Within SevenNet-l3i5 (machine-learned potential), Li2CdGeO4 in C2/m is found to have an energy of formation of -1.6 eV/atom.
When KCuCl3 (P21/c) is measured, the formation enthalpy is -667 kJ/mol (single crystal, 298.15 K). Within optB88-vdW, KCuCl3 (potassium trichlorocuprate(II)) in Pm-3m is found to have an energy of formation of -1.4 eV/atom.
In the lab, SiC (P63mc) shows a formation enthalpy of -66.6 kJ/mol (4H). 4H-SiC in P63mc was studied in PET-MAD-S 1.6 (machine-learned potential), where its energy of formation equals -0.3 eV/atom.
Within revPBE, Zr2VWMn4 in R-3m (remark: doubtful: it includes the strain energy of another functional's geometry) is found to have an energy of formation of 0.0 eV/atom.